{"compound": "vanadyl arsenate (VO(AsO4))", "space_group": "Cc", "method": "r²SCAN", "density ρ [g/cm3]": 3.91, "decomposition energy (negative if stable) [meV/atom]": -21, "cohesive energy (E_coh) [eV atom⁻¹]": 4.97}
{"compound": "AgMg2AlSe4 (silver magnesium aluminum selenide)", "space_group": "I-42m", "method": "r2SCAN+rVV10", "density ρ [g/cm3]": 4.12, "decomposition energy (negative if stable) [meV/atom]": 10, "cohesive energy (E_coh) [eV atom⁻¹]": 3.75}
{"compound": "Heusler Pd2ZrIn", "method": "r²SCAN", "density ρ [g/cm3]": 9.76, "decomposition energy (negative if stable) [meV/atom]": -28, "cohesive energy (E_coh) [eV atom⁻¹]": 4.82, "Fermi-level density of states [per eV per atom]": 0.65}
{"compound": "ZnGeTeO6", "space_group": "P312", "method": "r²SCAN", "density ρ [g/cm3]": 6.19, "decomposition energy (negative if stable) [meV/atom]": 5, "cohesive energy (E_coh) [eV atom⁻¹]": 4.16}
{"compound": "Ho4Sb3Te", "space_group": "Pm-3m", "method": "r2SCAN+rVV10", "density ρ [g/cm3]": 8.32, "decomposition energy (negative if stable) [meV/atom]": 6, "Fermi-level density of states [per eV per atom]": 0.22}
{"compound": "CdAlSbSe", "space_group": "R3m", "method": "r²SCAN", "density ρ [g/cm3]": 4.87, "decomposition energy (negative if stable) [meV/atom]": -27, "cohesive energy (E_coh) [eV atom⁻¹]": 2.98}
{"compound": "Mg30MnVO32 (magnesium manganese vanadium oxide)", "space_group": "P4/mmm", "method": "r2SCAN+U", "density ρ [g/cm3]": 3.72, "decomposition energy (negative if stable) [meV/atom]": 10}
{"compound": "intermetallic NaPd4Tl6", "space_group": "I-42m", "method": "r²SCAN", "density ρ [g/cm3]": 10.62, "decomposition energy (negative if stable) [meV/atom]": 9, "cohesive energy (E_coh) [eV atom⁻¹]": 2.92, "Fermi-level density of states [per eV per atom]": 0.48}